When the (110) surface of TiNb (I4/mmm, tetragonal) (d$_{slab}$ = 4.9 Å) is calculated with DFT-r2SCAN, the average nearest-neighbour interatomic distance is 2.720 angstrom, the separation of the film's two opposite outermost atomic planes is 2.958 angstrom and the minimum interatomic distance is 2.717 angstrom.
We ran MS0 on Cl substituting for Te (site 1 of 5) in Hf3ZrSe3Te5 (P3m1) (1 in 20) (remark: doubtful: it includes the strain energy of another functional's geometry) and found that its substitution energy E$_{sub}$ is -1.06 eV.
When Rh$_{4}$InSn$_{6}$ (I$\bar{4}$2m, tetragonal) is calculated with MACE-MPA-0 (machine-learned potential), the elastic constant C$_{44}$ is 44.78 GPa, the VRH Poisson's ratio is 0.320, the aggregate compressional wave velocity V$_{P}$ is 4.358 km s⁻¹, the speed of sound (shear waves, polycrystal) is 2.244 km s⁻¹ and the Debye temperature from elastic wave velocities is 269.6 K.
When the (001) surface of PdGa (P2$_{1}$3, cubic) (d$_{slab}$ = 9.8 Å) is calculated with r2SCAN+D3(BJ)-ATM, the workfunction is 4.47 eV.
We ran DFT-r2SCAN on the (100) surface of Na$_{4}$GaI$_{5}$ (C2/m, monoclinic) (d$_{slab}$ = 6.6 Å) and found that its specific surface energy is 0.32 J/m^2.
We ran SCAN+rVV10 on V3S4 (C2/m) (remark: not the ground state) and found that its total magnetic moment per atom is 0.28 Bohr magnetons per atom.
We ran rev-vdW-DF2 on a (100)-oriented slab of K$_{2}$CaBr$_{4}$ (~12 Å thick, indexed on the ordered crystal's axes, outermost Br replaced by Cl) and found that its valence band maximum below the vacuum level is 6.11 eV.
When the (001) surface of Sr2CuP2O8 (C2/m) (18.8 Å film) is calculated with r2SCAN+D3(BJ)-ATM (remark: not the ground state), the calculated energy gap is 1.35 eV.